ScInN2 [R-3m] was studied in DFT-LDA, where its theoretical lowest direct bandgap equals 2.815 eV. hexagonal MgS [#186] was studied in HSE06@PBE, where its theoretical lowest direct bandgap equals 4.642 eV. An ultrathin sheet of As2SeS2 (+2% in-plane biaxial strain) was studied in hybrid DFT (HSE06), where its theoretical lowest direct bandgap equals 3.227 eV. Within r2SCANh, tetragonal PbCaZr2O6 [#123] is found to have a theoretical lowest direct bandgap of 4.016 eV. monoclinic HfZrSn2S8 [#6] (+2% biaxial strain parallel to (001)) was studied in HSE06+D3(BJ)-ATM, where its theoretical lowest direct bandgap equals 1.961 eV. trigonal Cs5RbI6 [#164] was studied in DFT (r2SCAN), where its theoretical lowest direct bandgap equals 4.534 eV. CuInGeSe4 [I-4] (+2% biaxial strain in the (001) plane) was studied in DFT (r2SCAN), where its theoretical lowest direct bandgap equals 1.101 eV. Within DFT (r2SCAN), trigonal HfSSe [#156] is found to have a theoretical lowest direct bandgap of 1.893 eV. rhombohedral Y3Sc3InN7 [#160] (+0.75% biaxial strain parallel to (0001)) was studied in DFT (r2SCAN), where its theoretical lowest direct bandgap equals 1.330 eV. Within hybrid DFT (HSE06), rhombohedral In3AlN4 [#160] is found to have a theoretical lowest direct bandgap of 1.109 eV. Within DFT (PBE), NaAlH4 [I41/a] is found to have a theoretical lowest direct bandgap of 4.731 eV. Within GFN1-xTB (tight binding), an ultrathin sheet of W3MoS8 (ΔL/L0 = +2% along the in-plane direction orthogonal to a shortest lattice vector, other dimensions clamped) is found to have a theoretical lowest direct bandgap of 1.794 eV.